According to DFT-PBEsol, a step running parallel to [011] on Al-terminated (100) terraces of RuAl [Pm-3m] (unreconstructed, stoichiometric single-layer step, from vicinal (2 -1 1) with terrace width 4.2 Å, most stable edge termination in PBEsol at midpoint chemical potentials, its lowest-coordinated atom being 6-fold coordinated Al, for the 6-fold coordinated Al atom (3.09 Å cutoff)) has an outward displacement from the bulk site (normal to the vicinal surface) of -0.17 Å and a mean change in its bond lengths from the bulk of -2.4 %.

According to DFT-PBEsol, the step along [011] on the Al-ended (100) surface of NiAl [Pm-3m] (unreconstructed, one layer high, from the vicinal (3 -1 1) surface with terraces 6.1 Å wide, third lowest-energy edge termination in PBEsol at midway chemical potentials, whose least coordinated atom is Al with 4 neighbours, with 1 more Al atom per period than the crystal and its terraces would have, for the Al atom with 8 neighbours within 2.98 Å) has an outward displacement from the bulk site (normal to the vicinal surface) of -0.02 Å and a mean change in its bond lengths from the bulk of -0.5 %.